First-principles data

* Co (P6₃/mmc, No. 194), suspended (0001)-oriented film, 1.19 nm in thickness,, 6 atomic layers, with 9.6 N atoms/nm² adsorbed in an ordered layer on the top face, 300 K, current along [11-20], by projection on atomic spheres: DFT-PBEsol fraction of the ballistic conductance carried by layer 6 from the top 17.3 %
* Al₃Sc (Pm3̄m, No. 221), suspended (110)-oriented film, 1.3 nm in thickness,, 9 atomic layers, both faces Al-terminated, with 4.2 H atoms/nm² adsorbed in an ordered layer on the top face, 300 K, current along [001], by projection on atomic spheres: DFT (r2SCAN) relative contribution of atomic layer 6 from the top (aluminum and scandium) to the ballistic conductance 19.0 %, proportion of the total ballistic conductance G_bal in atomic plane 7 from the top (a plane of aluminum) 4.6 %, relative contribution of atomic layer 8 from the top (aluminum and scandium) to the ballistic conductance 20.8 %, proportion of the total ballistic conductance G_bal in atomic plane 9 from the top (a plane of aluminum) 8.0 %